compound & symmetry & case & method & remark & result & experimental value \\
\hline
Na2NiCl4 & Pbam & - & PET-OMat-S (machine-learned potential) & - & volume 21.7 Å³ per atom & - \\
ordered GaSe$_{0.5}$S$_{0.5}$ & P3m1, No. 156 & - & PET-MAD-S 1.6+D3(BJ) (machine-learned potential) & - & volume 22.8 Å³ per atom & - \\
Al$_6$InGeP$_6$As$_2$ & P1, No. 1 & dopants on mutually distant sites & RPBE & doubtful: it includes the strain energy of another functional's geometry & interaction energy of the pair (negative for attraction) -0.038 eV & - \\
Ag$_3$Br$_2$I (110) & I4/mmm, No. 139 & 5.8 Å thin film & DFT-PBEsol & - & electron affinity 4.20 eV & - \\
hcp silver (0001) & P6$_3$/mmc, No. 194 & 18.8 Å thin film & DFT (LDA) & - & work function 4.90 eV & Ag (phase not stated): work function = 4.3 eV (average of many determinations) \\
WMoS4 & Pmmn & - & PBE+D3(BJ) & - & lattice constant a 3.152 Å; lattice constant b 12.10 Å; lattice constant c 5.459 Å; density 6.510 g/cm³; mean distance to the nearest neighbour 2.402 Å; mean spacing of the layers 6.050 Å & - \\
InSb$_3$Te$_6$ & Cm, No. 8 & 2D slab, 2 ML & PBE+D3(BJ) & doubtful & ionization potential 4.71 eV & - \\
HfSnSSe$_3$ & P3m1, No. 156 & neutral O in an interstitial position, 24-atom supercell & PBE+D3(BJ) & - & largest shift of a host atom 1.226 Å & - \\
antifluorite potassium hexachloroplatinate (110) & Fm$\bar{3}$m, No. 225 & 3.4 Å thin film & BLYP & doubtful: it includes the strain energy of another functional's geometry & surface energy 0.13 J/m² & - \\
Sn3Si5C4Ge4 & P3m1 & neutral Sn vacancy (next to 3 C), 48-atom cell, from the pure elements & TPSS & doubtful: it includes the strain energy of another functional's geometry & formation energy 0.81 eV & - \\
PtSTe (11$\bar{2}$0) & P3m1, No. 156 & 9.6 Å thin film & PBE+rVV10L & - & density of states within about 0.2 eV of the Fermi level 0.420 states/eV per atom & - \\
SnSi$_2$CGe$_2$ (010) & Imm2, No. 44 & 5.8 Å thin film & PET-OMAD-S (machine-learned potential) & - & surface energy 1.09 J/m² & - \\
Be$_2$CdZnTe$_3$Se (010) & Cm, No. 8 & 10.3 Å thin film & DFT (LDA) & - & ionization potential 5.68 eV & - \\
Fe$_2$PtNi$_9$ (0001) & P$\bar{3}$m1, No. 164 & 18.6 Å thin film & DFT (r2SCAN) & - & work function 5.13 eV & - \\
ThCr2Si2-type BaNi$_2$As$_2$ (100) & - & 8.3 Å thin film & DFT-PBE & - & density of states within about 0.2 eV of the Fermi level 0.865 states/eV per atom & - \\
niobium phosphide (NbP) & I4$_1$md, No. 109 & - & DFT-PBEsol & - & formation energy -1.11 eV per atom & - \\